Calculated properties

formula; symmetry; theory; hyperbolic bandwidth [eV]; average imaginary part of the interband relative permittivity (800–2500 nm)
Mg3AgZn2; P4/mmm; DFT-r2SCAN; 0.00; 53